| Compound | Space group | System | Theory | Remark | Specific surface energy [J m⁻²] |
|---|---|---|---|---|---|
| Sc₅SeS₅ | P1̄ | (010) surface plane, 5.5 Å thick film | HSE12s | doubtful: it includes the strain energy of another functional's geometry | 1.6 |
| BaLaAu₄ | P6/mmm | (112̄0) surface plane, 9.5 Å thick film | r²SCAN | - | 0.9 |
| double perovskite Cs₂AgAuCl₆ | I4/mmm | (100) surface plane, 14.4 Å thick film | MACE-MPA-0 (machine-learned potential) | - | 0.1 |
| TiNb2Mo3 | P4/mmm | (110) surface, 6.7 Å film | r²SCAN | - | 2.6 |
| Pb3CdTe4 | R-3m | (11-20) surface, 6.7 Å film | GGA-PBEsol | - | 0.4 |
| GaBNP | P3m1 | (112̄0) surface plane, 9.5 Å thick film | MS0 | doubtful: it includes the strain energy of another functional's geometry | 1.0 |
| rhombohedral BaBiO3 | R-3 | (10-10) surface, 5.3 Å film | GGA-PBEsol | - | 0.8 |
| Nb₅Al | Cmmm | (010) surface plane, 20.4 Å thick film | HSE | doubtful: it includes the strain energy of another functional's geometry | 2.6 |
| MgGaAs | C2 | (001) surface plane, 7.5 Å thick film | HSE | doubtful: it includes the strain energy of another functional's geometry | 0.3 |
| Mg₃IrGa₃Ge₂ | P6̄2m | (101̄0) surface plane, 11.8 Å thick film | r²SCAN | - | 0.8 |
| Zr₆VGa₂ | P6̄2m | (101̄0) surface plane, 19.6 Å thick film | MACE-MPA-0 (machine-learned potential) | - | 1.5 |
| WRhPt | I4mm | (100) surface plane, 5.5 Å thick film | MS-PBEl | doubtful: it includes the strain energy of another functional's geometry | 2.8 |
| KAuO₂ | Cmcm | (100) surface plane, 10.8 Å thick film | PET-OMat-S (machine-learned potential) | - | 0.2 |
| CuNiSbS3 | P212121 | (010) surface, 7.4 Å film | HSE | - | 0.6 |
| YNi₂Al₂ | I4/mmm | (100) surface plane, 7.9 Å thick film | HSE12s+SOC | doubtful: it includes the strain energy of another functional's geometry | 1.6 |
| UReB₄ | Cmmm | (010) surface plane, 9.3 Å thick film | GGA-PBEsol | - | 3.0 |